- rhombohedral FeBi2RuO6 (R3, No. 146): PET-OMat-S (machine-learned potential) atomic volume 13.2 A^3/atom
- monoclinic ordered GeSe0.25Te0.75 (C2/m, No. 12): PBEsol atomic volume 24.5 A^3/atom
- orthorhombic ordered Ba0.5Ca0.5Si2 (C2221, No. 20), (010) biaxial strain, ε = +0.75%: PBEsol atomic volume 23.3 A^3/atom
- AlB7P8 (Imm2), at 1.5 GPa: PBE+D3(BJ) atomic volume 15.4 A^3/atom